{"formula": "tetragonal Ag1 Cl6 Fe1 Rb2", "sg": "I4/m", "xc": "r²SCAN+U+rVV10", "volume [Å³ per atom]": 25.5}